Simulation summary

Formula	System	Functional	Remark	Result
one palladium atom on free-standing monolayer 1H-MoS₂ with oxygen in place of one sulfur of the upper face	landing site when arriving from above, periodic 81-atom sheet	HSE06+rVV10 on r2SCAN+rVV10 geometries	-	highest filled level relative to the vacuum (on the atom's side) -6.06 eV; lowest empty level relative to the vacuum (on the atom's side) -4.16 eV
MoOCl₃ adsorbate on Mo(321)	-	detailed balance with unit sticking on RPBE//rev-vdW-DF2	the same calculation in rev-vdW-DF2 missed its lab check on binding energies; some starts fell apart, so it may be short-lived	log10 of the desorption rate constant in s⁻¹ (200 °C) -26.4; log10 of the desorption rate constant in s⁻¹ (300 °C) -18.5; log10 of the desorption rate constant in s⁻¹ (400 °C) -13.0